crystal, symmetry, theory, ΔE_f [eV/atom]
FeCoPt2, Imm2, r²SCAN+rVV10, -0.2